## CeRuSn in C2/m, monoclinic
r2SCAN+rVV10 results
equilibrium crystal shape (ECS) elongation: 1.02
Wulff shape flatness: 1.309
relative area of the most exposed facet family in the Wulff construction: 30 %
average surface energy γ_avg of the Wulff particle: 1.21 J/m²
E_form (5 nm NP): -0.471 eV atom⁻¹
ECS sphericity: 0.92

## Mg8SnGe7As12P4 in P1, triclinic
r2SCANh results
heat of formation: -0.38 eV atom⁻¹

## Li6Nb2O7 (104) surface in P-1, triclinic
r²SCAN results
E_surf: 0.89 J/m²

## CaSn4Te5 in I4/mmm, tetragonal
r²SCAN results
calculated E_gap: 0.45 eV